According to rVV10, a 2D slab of NiBi2F8 in C2/m, monoclinic (2-layer-thick film) (remark: not the ground state) has a largest spin moment on one atom of 1.685 μB. At the r²SCAN+rVV10 level, Ba2LaFeO6 in Fm-3m, cubic (remark: not the ground state) shows a largest spin moment on one atom of 2.567 μB. At the GGA-PBEsol level, a neutral I vacancy in matlockite-type BaFI in P4/nmm (24-atom cell) shows a largest spin moment on one atom of 0.014 μB. According to r²SCAN, TlMnAsI6 in P312, trigonal has a largest spin moment on one atom of 4.618 μB. According to r²SCAN, zircon-type holmium vanadate has a largest spin moment on one atom of 3.889 μB. At the GGA-PBEsol level, MnZnF4 in Pnc2 (remark: not the ground state) shows a largest spin moment on one atom of 4.315 μB. At the r²SCAN level, a neutral vacancy on the Ir sublattice in K2IrO4 in C2/m, monoclinic (28-atom supercell) (remark: doubtful: differences from other cells or methods may come from unequal k-meshes, smearings or other settings) shows a largest spin moment on one atom of 0.979 μB. At the r²SCAN level, Al substituting for Ge in Ba3NiGe2O8 in P-3m1, trigonal (site fraction 1/4) shows a largest spin moment on one atom of 1.955 μB.